Formula, Case, Functional, Remark, Result
gas-phase reaction AuCl → Au + Cl, -, ωB97M(2)//PBE0-D3(BJ), not checked against measurements, bond dissociation enthalpy at 298 K 286.5 kJ/mol
zincblende GeSi, "Pt incorporated on the Si sublattice, ordered compound, not a random alloy, M_tot(q = 0) = 2 μB, M_tot(q = -1) = 1 μB", DD-r2SCAN, the same atoms are lower as another defect; the spin is unsure, transition level above valence band (0/-1) 0.68 eV; transition level below conduction band (0/-1) 0.42 eV
amorphous InGaZnO4, "In atom (with a share of the trapped electrons; neighbours O at 2.20, 2.25, 2.41 and 2.44 Å; nearest metal Zn at 2.67 Å; 2.06 Å from the defect) at an O vacancy holding one H (charge -1; as H on metal; the missing O was bonded to 2 In, 1 Ga and 1 Zn; nearest metals In at 2.1 Å, Ga at 2.1 Å, Zn at 2.2 Å, In at 2.3 Å and Zn at 3.3 Å)", LAK on r2SCAN geometries, "such values missed their lab check, which had only other elements; a learned potential made the glass; it may ionize in a larger cell; metals trap two of the electrons, and in HSE06 such forms are almost never as stable as charge +1", quadrupole coupling C_Q of ¹¹⁵In -278 MHz; field-gradient asymmetry η 0.54
silicon, "O interstitial complexed with S on a lattice site, charge +1, spin 1/2, about C1 symmetry, nucleus: Si with 4 Si at 2.35 to 2.36 Å, 3.64 Å from the atom with the most spin", r2SCAN on HSE06 geometries, the isotropic part lacks core polarization, isotropic ²⁹Si hyperfine coupling a -34.5 MHz; axial ²⁹Si hyperfine coupling b (A∥ = a + 2b) -2.67 MHz